* gas-phase dissociation SnCpMe3⁻ (rearranged) → SnMe3 + Cp⁻: ωB97M-V//ωB97X-D3(BJ) (remark: not checked against measurements) 0 K dissociation energy 0.69 eV
* antipolar o-Hf0.5Zr0.5O2 (Pbca) with Ce substituted at 6.25% of the cation sites, epitaxially strained to the (111) plane of the polar phase at +1% biaxial strain, in its own lowest-energy orientation, single Hf15Zr15Ce2O64 SQS: r2SCAN+rVV10 effective coordination number of Ce 6.8, d_mean(Ce), bond length 2.274 angstrom, effective coordination number of Hf 6.9, d_mean(Hf), bond length 2.146 angstrom, effective coordination number of Zr 6.8, d_mean(Zr), bond length 2.159 angstrom